r2SCAN+rVV10 gives a gain peak (mostly the O-H stretch of weakly hydrogen-bonded OH bonded to Si) in the infrared difference spectrum (after less before, reacting groups only, field normal to the surface, 20 cm-1 line width) of the step O-SiMe3* + GaMe3 → O-GaMe2* + SiMe4 (earlier: SiMe3(NMe2) binds at O-H and loses NMe2 as HNMe2) on α-cristobalite SiO2(101) surface with 4.9 single silanol groups per nm² (slab model with a cell area of 1.6 nm²) (remark: not checked against measurements; the product may have lower forms) an integrated absorption intensity A gained per cell, as for one IR line of equal height of 12 km/mol.